compound  symmetry  case  method  remark  computed band gap [eV]
Cs2LiInF6  Fm-3m  -  PBE0  -  8.48
TlAuSe₃  C2/c  -  HSE06  -  1.32
BaSrI4  Pca21  -  HSEsol  -  4.82
DyNi₄B₄  F-43m  spin-restricted  PBE  4f levels left out  0.00
NaGeCl₃  P2₁3  -  HSE06  -  4.68
Ba(N3)Cl  P21/m  -  HSE06  -  5.34
La2InS4Cl  Pbam  start: r²SCAN  GW (G0W0@r²SCAN)  -  2.50
KSnP  P6₃mc  -  HSE06  -  1.51
Ca(OH)₂·H₂O  Pm  -  r2SCAN  -  5.36
CoFe₄Al₃O₁₂  R3  -  r²SCAN+U  -  2.59
Ag₂AuCl₅  P-1  -  r2SCAN  -  1.30
AgCr2O4(SO4)2  P-1  -  r2SCAN  -  0.00
Cd₅Zn₃Se₄S₄  P-4  -  r2SCAN  -  1.49
PbHgTe₂  Pnma  -  HSE06  -  1.29
Pt₅CuGa₂  I4/mmm  -  r2SCAN  -  0.00
K₂NaIF₂  P4/mmm  -  HSE06  -  5.26